{"compound": "BaCsI3", "space_group": "Pnma", "system": "ε_[001] = -2.25%, uniaxial", "method": "GGA-PBEsol", "electron effective mass [m₀]": 0.89}
{"compound": "C3MnNi3", "space_group": "Pnma", "method": "GGA-PBE", "maximum site-projected spin moment [μB]": 2.820}
{"compound": "Bi2CuPb", "space_group": "P4/mmm", "method": "GGA-PBEsol", "cell volume per atom [Å³/atom]": 25}
{"compound": "AsKO4Tl2", "space_group": "I-42m", "method": "r²SCAN", "remark": "without LO-TO splitting", "highest phonon wavenumber at q = 0 (without LO–TO splitting) [cm⁻¹]": 783}